{"formula": "amorphous InGaZnO4 generated with a cooling rate of 270 K/ps", "case": "metal with a share of the trapped electrons at an O vacancy (charge 0)", "xc": "r2SCAN ΔSCF", "remark": "not checked against measurements; a learned potential made the glass; some sites aren't minima in HSE06; some sites include a lasting rearrangement of the glass", "In 3d BE shift vs. the defect-free film's In mean (average of the 7 sites with 5 O as bonded neighbors) [eV]": -0.17, "mean shift in Zn 2p core-electron binding energy (ΔCEBE) across 11 sites where the atom is zinc, measured from that element's average in the defect-free film [eV]": 0.18, "lowest Zn 2p chemical shift from the mean zinc binding energy in the defect-free film (11 sites where the atom is zinc) [eV]": -0.38, "highest Zn 2p core-level shift among 11 Zn sites, relative to the mean Zn 2p binding energy of the defect-free film [eV]": 0.93, "1-standard-deviation spread of the Zn 2p XPS chemical shift over the 11 sites at which that atom is zinc [eV]": 0.41}
{"formula": "amorphous In-Ga-Zn oxide (In:Ga:Zn = 4:2:3)", "case": "In atom (with a share of the trapped electrons; neighbours O at 2.13, 2.13 and 2.26 Å; nearest metal In at 2.81 Å; 1.49 Å from the defect) at an O vacancy (charge 0; the missing O was bonded to 3 In; nearest metals In at 1.5 Å, In at 2.1 Å, In at 2.5 Å, Zn at 2.8 Å and Zn at 3.3 Å)", "xc": "LAK ΔSCF on r2SCAN geometries", "remark": "not checked against measurements; a learned potential made the glass", "XPS chemical shift ΔEb of the In 3d level relative to its mean in the defect-free film [eV]": 0.01}
{"formula": "amorphous 1:2:1 indium-gallium-zinc oxide", "case": "In atom (with a share of the trapped electrons; neighbours O at 2.10, 2.16 and 2.35 Å; nearest metal Zn at 2.76 Å; 2.58 Å from the defect) at interstitial H (charge -1; as a hydroxyl; nearest metals Ga at 2.4 Å, Zn at 2.5 Å, Zn at 2.5 Å, In at 2.6 Å and Ga at 2.8 Å)", "xc": "LAK ΔSCF on r2SCAN geometries", "remark": "not checked against measurements; a learned potential made the glass; metals trap two of the electrons, and in HSE06 such forms are almost never as stable as charge +1; without the cell's charged background, about 0.2 eV higher per unit of positive charge", "XPS chemical shift ΔEb of the In 3d level relative to its mean in the defect-free film [eV]": -0.30}
{"formula": "non-crystalline In-Zn oxide of metal composition In:Zn = 5:1", "case": "In atom (neighbours O at 2.10, 2.13, 2.25, 2.32 and 2.38 Å; nearest metal In at 3.32 Å; 4.0 Å from the defect) at an O vacancy (charge +2; the missing O was bonded to 4 In; nearest metals In at 2.1 Å, In at 2.2 Å, In at 2.3 Å, In at 2.3 Å and In at 3.4 Å)", "xc": "LAK ΔSCF on r2SCAN geometries", "remark": "not checked against measurements; a learned potential made the glass; includes a lasting rearrangement of the glass; without the cell's charged background, about 0.2 eV higher per unit of positive charge", "XPS chemical shift ΔEb of the In 3d level relative to its mean in the defect-free film [eV]": 0.61}
{"formula": "amorphous Al2O3 on amorphous In3GaZn2O8", "case": "In atom (bonded to 5 O at 2.06 to 2.38 Å; 3.8 Å from the defect's centre; 5.0 Å into the amorphous In3GaZn2O8 from the interface) at an O vacancy with added 2 H (charge +4; 2.0 Å into the amorphous In3GaZn2O8 from the interface) in a stack", "xc": "HSE06 ΔSCF", "remark": "atoms' shifts narrowly missed their lab check; one small model of the interface; includes a wider rearrangement of the stack; the passivant doesn't stay bonded at the defect", "ΔEB(In 3d) referenced to the average line position inside the a-In3GaZn2O8 layer without the defect [eV]": 1.35}
{"formula": "amorphous 10:1:1 indium-gallium-zinc oxide", "case": "In atom (neighbours O at 2.06, 2.11, 2.12, 2.16 and 2.28 Å; nearest metal In at 3.09 Å), defect-free, quenched sample 1", "xc": "HSE06 ΔSCF on r2SCAN geometries", "remark": "not checked against measurements; a learned potential made the glass", "XPS chemical shift ΔEb of the In 3d level relative to its mean in the defect-free film [eV]": 0.06}
{"formula": "amorphous In-Ga-Zn oxide (In:Ga:Zn = 2:1:2)", "case": "In atom (with a share of the trapped electrons; neighbours O at 2.10, 2.14 and 2.14 Å; nearest metal Zn at 2.54 Å; 4.03 Å from the defect) at interstitial H (charge -1; as a hydroxyl; nearest metals Zn at 2.4 Å, In at 2.5 Å, Zn at 2.7 Å, Zn at 2.7 Å and In at 2.9 Å)", "xc": "LAK ΔSCF on r2SCAN geometries", "remark": "not checked against measurements; a learned potential made the glass; metals trap two of the electrons, and in HSE06 such forms are almost never as stable as charge +1; includes a lasting rearrangement of the glass; without the cell's charged background, about 0.2 eV higher per unit of positive charge", "XPS chemical shift ΔEb of the In 3d level relative to its mean in the defect-free film [eV]": -0.58}
{"formula": "amorphous 2:2:1 indium-gallium-zinc oxide", "case": "In atom (with a share of the trapped electrons; neighbours O at 2.15, 2.17, 2.20 and 2.34 Å; nearest metal In at 2.85 Å; 2.62 Å from the defect) at interstitial H (charge -1; as a hydroxyl; nearest metals Ga at 2.4 Å, In at 2.6 Å, In at 2.6 Å, In at 2.6 Å and In at 2.9 Å)", "xc": "HSE06 ΔSCF on r2SCAN geometries", "remark": "not checked against measurements; a learned potential made the glass; it may ionize in a larger cell; metals trap two of the electrons, and in HSE06 such forms are almost never as stable as charge +1; without the cell's charged background, about 0.2 eV higher per unit of positive charge", "XPS chemical shift ΔEb of the In 3d level relative to its mean in the defect-free film [eV]": -0.61}
{"formula": "amorphous In2O3", "case": "In atom (with a share of the trapped electrons; neighbours O at 2.09, 2.20 and 2.27 Å; nearest metal In at 3.09 Å; 1.62 Å from the defect) at an O vacancy (charge 0; the missing O was bonded to 4 In; nearest metals In at 1.6 Å, In at 2.1 Å, In at 2.1 Å and In at 2.7 Å)", "xc": "LAK ΔSCF on r2SCAN geometries", "remark": "not checked against measurements; a learned potential made the glass; it may ionize in a larger cell", "XPS chemical shift ΔEb of the In 3d level relative to its mean in the defect-free film [eV]": -0.33}
{"formula": "amorphous HfO2 on amorphous In2O3", "case": "In atom (bonded to 4 O at 2.02 to 2.06 Å; 3.6 Å from the defect's centre; 2.7 Å into the amorphous In2O3 from the interface) at an O vacancy with added 2 H (charge +4; 0.3 Å into the amorphous In2O3 from the interface) in a stack", "xc": "r2SCAN ΔSCF on HSE06 geometries", "remark": "atoms' shifts narrowly missed their lab check; one small model of the interface; includes a wider rearrangement of the stack; atoms move off their sites; the passivant doesn't stay bonded at the defect", "In 3d core-level shift relative to the same atom in the defect-free structure [eV]": 0.65}
{"formula": "amorphous 4:1:1 indium-gallium-zinc oxide", "case": "In atom (with a share of the trapped electrons; neighbours O at 2.06, 2.20, 2.25 and 2.38 Å; nearest metal In at 2.92 Å; 1.62 Å from the defect) at an O vacancy holding one H (charge -1; as H on metal; the missing O was bonded to 3 In and 1 Ga; nearest metals In at 1.6 Å, In at 1.7 Å, In at 2.5 Å, In at 3.3 Å and In at 3.4 Å)", "xc": "HSE06 ΔSCF on r2SCAN geometries", "remark": "not checked against measurements; a learned potential made the glass; it may ionize in a larger cell; metals trap two of the electrons, and in HSE06 such forms are almost never as stable as charge +1; without the cell's charged background, about 0.2 eV higher per unit of positive charge", "XPS chemical shift ΔEb of the In 3d level relative to its mean in the defect-free film [eV]": -0.84}
{"formula": "amorphous 5:1:6 indium-gallium-zinc oxide", "case": "In atom (with a share of the trapped electrons; neighbours O at 2.22, 2.27, 2.31 and 2.62 Å; nearest metal Zn at 2.91 Å; 2.6 Å from the defect) at an O vacancy holding one H (charge -1; as H on metal; the missing O was bonded to 4 In; nearest metals In at 1.7 Å, In at 2.2 Å, In at 2.3 Å, In at 2.6 Å and In at 3.7 Å)", "xc": "LAK ΔSCF on r2SCAN geometries", "remark": "not checked against measurements; a learned potential made the glass; it may ionize in a larger cell; metals trap two of the electrons, and in HSE06 such forms are almost never as stable as charge +1; without the cell's charged background, about 0.2 eV higher per unit of positive charge", "XPS chemical shift ΔEb of the In 3d level relative to its mean in the defect-free film [eV]": -0.63}
{"formula": "amorphous 3:1:2 indium-gallium-zinc oxide", "case": "In atom (neighbours O at 2.08, 2.13, 2.27, 2.29 and 2.32 Å; H at 1.95 Å; nearest metal Zn at 3.18 Å; 1.95 Å from the defect) at an O vacancy holding one H (charge +1; as H on metal; the missing O was bonded to 4 In; nearest metals In at 2.1 Å, In at 2.3 Å, In at 2.3 Å, In at 2.5 Å and Ga at 3.5 Å)", "xc": "HSE06 ΔSCF on r2SCAN geometries", "remark": "not checked against measurements; a learned potential made the glass; without the cell's charged background, about 0.2 eV higher per unit of positive charge", "XPS chemical shift ΔEb of the In 3d level relative to its mean in the defect-free film [eV]": 0.26}
{"formula": "amorphous 2:1:1 indium-gallium-zinc oxide", "case": "In atom (with a share of the trapped electrons; neighbours O at 2.11, 2.13 and 2.31 Å; nearest metal In at 2.95 Å; 3.27 Å from the defect) at interstitial H (charge -1; as a hydroxyl; nearest metals In at 2.4 Å, In at 2.6 Å, Zn at 2.6 Å, In at 2.6 Å and In at 3.3 Å)", "xc": "LAK ΔSCF on r2SCAN geometries", "remark": "not checked against measurements; a learned potential made the glass; it may ionize in a larger cell; metals trap two of the electrons, and in HSE06 such forms are almost never as stable as charge +1; without the cell's charged background, about 0.2 eV higher per unit of positive charge", "XPS chemical shift ΔEb of the In 3d level relative to its mean in the defect-free film [eV]": -0.33}
{"formula": "amorphous 5:1:3 indium-gallium-zinc oxide", "case": "In atom (with a share of the trapped electrons; neighbours O at 2.11, 2.16, 2.25 and 2.41 Å; nearest metal In at 2.87 Å; 3.38 Å from the defect) at interstitial H (charge -1; as a hydroxyl; nearest metals Zn at 2.6 Å, In at 2.8 Å, In at 2.9 Å, In at 3.1 Å and In at 3.1 Å)", "xc": "LAK ΔSCF on r2SCAN geometries", "remark": "not checked against measurements; a learned potential made the glass; metals trap two of the electrons, and in HSE06 such forms are almost never as stable as charge +1; includes a lasting rearrangement of the glass; without the cell's charged background, about 0.2 eV higher per unit of positive charge", "XPS chemical shift ΔEb of the In 3d level relative to its mean in the defect-free film [eV]": -0.25}
{"formula": "non-crystalline In-Zn oxide of metal composition In:Zn = 1:2", "case": "In atom (neighbours O at 2.03, 2.15, 2.23 and 2.23 Å; H at 1.79 Å; nearest metal Zn at 2.87 Å; 1.79 Å from the defect) at an O vacancy holding one H (charge -1; as H on metal; the missing O was bonded to 4 In; nearest metals In at 1.9 Å, In at 2.2 Å, In at 2.3 Å, In at 2.7 Å and Zn at 2.9 Å)", "xc": "LAK ΔSCF on r2SCAN geometries", "remark": "not checked against measurements; a learned potential made the glass; it may ionize in a larger cell; metals trap two of the electrons, and in HSE06 such forms are almost never as stable as charge +1; without the cell's charged background, about 0.2 eV higher per unit of positive charge", "XPS chemical shift ΔEb of the In 3d level relative to its mean in the defect-free film [eV]": -0.05}
{"formula": "amorphous 1:1:2 indium-gallium-zinc oxide", "case": "In atom (neighbours O at 2.14, 2.22, 2.27, 2.37 and 2.45 Å; H at 1.81 Å; nearest metal Zn at 3.09 Å; 1.81 Å from the defect) at an O vacancy holding one H (charge -1; as H on metal; the missing O was bonded to 2 In and 2 Zn; nearest metals Zn at 1.6 Å, In at 1.9 Å, Zn at 2.3 Å, In at 2.8 Å and Zn at 3.5 Å)", "xc": "LAK ΔSCF on r2SCAN geometries", "remark": "not checked against measurements; a learned potential made the glass; metals trap two of the electrons, and in HSE06 such forms are almost never as stable as charge +1; without the cell's charged background, about 0.2 eV higher per unit of positive charge", "XPS chemical shift ΔEb of the In 3d level relative to its mean in the defect-free film [eV]": 0.19}